DFT results

Cu4TiTe4 (copper titanium telluride) [R3m]; r2SCAN meta-GGA; net magnetization: 0.00 μ_B/atom